Hf$_2$S (hafnium sulfide) (No. 194), neutral carbon interstitial defect (C$_\text{i}$), 24-atom cell; PBE; DOS within ~0.4 eV of E$_F$ 0.389 states/eV per atom
ThNi2 (Fd-3m), Au substituting for Ni, 1 in 16; r²SCAN+rVV10; DOS within ~0.4 eV of E$_F$ 1.009 states/eV per atom
AlGaNAs (No. 25); r2SCAN (remark: doubtful); DOS within ~0.4 eV of E$_F$ 0.106 states/eV per atom
AuCuSb$_2$ (gold copper antimonide) (No. 164), copper-site silver (Ag$_\text{Cu}$), 1 in 9; PBE (remark: doubtful: the k-mesh, or the interpolation on it, may be too coarse); DOS within ~0.4 eV of E$_F$ 0.392 states/eV per atom
Li$_2$Mg$_3$As$_2$S (No. 123), neutral arsenic vacancy (V$_\text{As}$), 32-atom cell; PBE; DOS within ~0.4 eV of E$_F$ 0.159 states/eV per atom
RuNi intermetallic (No. 166); PBEsol; DOS within ~0.4 eV of E$_F$ 1.401 states/eV per atom
CaGaGe (calcium gallium germanide) (No. 194), neutral germanium antisite on the gallium site (Ge$_\text{Ga}$), 36-atom cell; PBE; DOS within ~0.4 eV of E$_F$ 0.225 states/eV per atom
MgCd (P3m1); PBE; DOS within ~0.4 eV of E$_F$ 0.382 states/eV per atom
TiTaSi$_4$ (titanium tantalum silicide) (No. 38), silicon-site germanium (Ge$_\text{Si}$) (site 3 of 4), 5% Ge; r2SCAN; DOS within ~0.4 eV of E$_F$ 0.381 states/eV per atom
zeta′-Au$_5$Sn; r2SCAN; DOS within ~0.4 eV of E$_F$ 0.275 states/eV per atom
Co2Cu (P-3m1), Zn substituting for Co, 1 in 18; PBE; DOS within ~0.4 eV of E$_F$ 0.846 states/eV per atom; spin polarisation of the electronic states near the Fermi level -55.92 %; net spin magnetic moment per cell 26.27 μ_B; highest spin magnetic moment among all atomic sites 1.565 μ_B
Mo$_3$CrN$_4$ (molybdenum chromium nitride) (No. 187), neutral chromium vacancy (V$_\text{Cr}$), 32-atom cell; PBE; DOS within ~0.4 eV of E$_F$ 0.454 states/eV per atom
V2S2SeTe (P3m1); LDA; DOS within ~0.4 eV of E$_F$ 0.743 states/eV per atom; spin polarisation of the electronic states near the Fermi level -9.40 %; highest spin magnetic moment among all atomic sites 0.835 μ_B
HfZr$_2$TaS$_8$ (hafnium zirconium tantalum sulfide) (No. 156); PBE+D3(BJ); DOS within ~0.4 eV of E$_F$ 0.209 states/eV per atom; E$_{mix}$ (ref. HfZrS$_4$ and ZrTaS$_4$, both P$\bar{3}$m1) 7.906 meV atom⁻¹
NaLiHg intermetallic (No. 187); PBE; DOS within ~0.4 eV of E$_F$ 0.462 states/eV per atom
PtCu3Al6 (P3m1); LAK; DOS within ~0.4 eV of E$_F$ 0.234 states/eV per atom